ωB97X-D3(BJ) predicts that gaseous [(CuI)2]⁻ (doublet, rearranged, anion of: copper monoiodide dimer) has an interatomic distance d(Cu-Cu) of 2.582 Å and a shortest Cu–I distance of 2.434 Å.

ωB97X-D3(BJ) predicts that gaseous [Cu(iPr-amd)]2 (name: (N,N'-diisopropylacetamidinato)copper dimer) has an interatomic distance d(Cu-Cu) of 2.441 Å and a shortest Cu–N distance of 1.905 Å.